When Li2AgIn (F-43m) is calculated with DFT-r2SCAN, the DOS near E_F (about ±0.2 eV) is 0.304 states/eV per atom and the Fermi velocity averaged over the Fermi surface is 10.90 10⁵ m/s.
When the (010) surface of FeNiB2 (Amm2) (7.3 Å film) is calculated with DFT-PBE, the DOS near E_F (about ±0.2 eV) is 0.558 states/eV per atom, the spin polarization near the Fermi level is -15.02 % and the largest atomic spin magnetic moment is 2.087 μ_B.
We ran DFT-PBE on a (11-20) slab of B2Sc (about 11 Å thick, with Zr for the outermost Sc) and found that its DOS near E_F (about ±0.2 eV) is 0.411 states/eV per atom.
We ran DFT-PBEsol on a (110) slab of GaNi2Zn (P4/mmm) (8.1 Å film) and found that its DOS near E_F (about ±0.2 eV) is 0.538 states/eV per atom.
When a (110) slab of HfRu (about 11 Å thick, with Li for the outermost Hf) is calculated with DFT-PBE, the DOS near E_F (about ±0.2 eV) is 0.709 states/eV per atom.
When Al4Ni3Pt (P4/mmm) is calculated with DFT (LDA), the DOS near E_F (about ±0.2 eV) is 0.407 states/eV per atom.
When a (100) slab of Fe2Ni (C2/m) (6.1 Å film) is calculated with DFT-r2SCAN, the DOS near E_F (about ±0.2 eV) is 0.773 states/eV per atom, the spin polarization near the Fermi level is -64.18 % and the largest atomic spin magnetic moment is 3.042 μ_B.
When a (111) slab of Ag3Pt (Pm-3m) (6.9 Å film) is calculated with DFT-PBEsol (remark: doubtful), the DOS near E_F (about ±0.2 eV) is 0.262 states/eV per atom.
We ran DFT-PBE on a (001) film of CuNi3Sn2 (about 13 Å thick ({001} on the underlying tetragonal axes), with In for the outermost Sn) and found that its DOS near E_F (about ±0.2 eV) is 0.677 states/eV per atom.
We ran DFT-PBE on the (10-10) surface of Hf2CN (P-3m1) (11.0 Å film) and found that its DOS near E_F (about ±0.2 eV) is 0.494 states/eV per atom.
When a (11-20) slab of C2MoSi (P3m1) (7.8 Å film) is calculated with vdW-DF, the DOS near E_F (about ±0.2 eV) is 0.528 states/eV per atom.
We ran DFT-r2SCAN on a (100) slab of LaOs2Si2 (I4/mmm) (6.3 Å film) and found that its DOS near E_F (about ±0.2 eV) is 0.739 states/eV per atom.
When a (001) slab of Cu4Pt (Immm) (19.5 Å film) is calculated with DFT-PBEsol, the DOS near E_F (about ±0.2 eV) is 0.387 states/eV per atom.
When a (10-11) slab of GeSb2Te4 (R-3m) (3.7 Å film) is calculated with DFT-PBE, the DOS near E_F (about ±0.2 eV) is 0.501 states/eV per atom.
When a (110) slab of Mo (Im-3m) (13.4 Å film) is calculated with r2SCAN+SOC, the DOS near E_F (about ±0.2 eV) is 0.727 states/eV per atom.
We ran DFT-PBE on AuCu2Sn (Ama2) and found that its DOS near E_F (about ±0.2 eV) is 0.263 states/eV per atom.
We ran DFT-PBE on a (001) slab of cubic NZr (6.9 Å film) and found that its DOS near E_F (about ±0.2 eV) is 0.326 states/eV per atom.
We ran DFT (LDA) on a freestanding sheet of MnPSe3 (C2/m) (2 layers) and found that its DOS near E_F (about ±0.2 eV) is 0.420 states/eV per atom, its spin polarization near the Fermi level is 55.05 % and its largest atomic spin magnetic moment is 3.932 μ_B.
When a (110) slab of AlCoNi (F-43m) (9.7 Å film) is calculated with DFT-PBE, the DOS near E_F (about ±0.2 eV) is 1.334 states/eV per atom, the spin polarization near the Fermi level is -68.08 % and the largest atomic spin magnetic moment is 1.309 μ_B.
When ThCr2Si2-type As2BaPd2 (I4/mmm) is calculated with DFT-PBEsol, the DOS near E_F (about ±0.2 eV) is 0.434 states/eV per atom.
We ran DFT-r2SCAN on Co2Ni (P-3m1) and found that its DOS near E_F (about ±0.2 eV) is 0.818 states/eV per atom, its Fermi velocity averaged over the Fermi surface is 3.734 10⁵ m/s, its spin polarization near the Fermi level is -68.41 % and its largest atomic spin magnetic moment is 1.825 μ_B.
We ran DFT-PBEsol on FeNi (R-3m) and found that its DOS near E_F (about ±0.2 eV) is 0.894 states/eV per atom, its Fermi velocity averaged over the Fermi surface is 3.536 10⁵ m/s, its spin polarization near the Fermi level is -48.02 % and its largest atomic spin magnetic moment is 2.431 μ_B. Measurements on Fe0.5Ni0.5 (alloy, Fm-3m) find an ordered moment of 2.6 μB (for Fe, neutron diffraction and magnetometry).
When a (11-20) slab of Hg2Th (about 7 Å thick) is calculated with rev-vdW-DF2, the DOS near E_F (about ±0.2 eV) is 1.000 states/eV per atom.
We ran DFT-PBE on AuPd (R-3m) (remark: doubtful) and found that its DOS near E_F (about ±0.2 eV) is 0.631 states/eV per atom.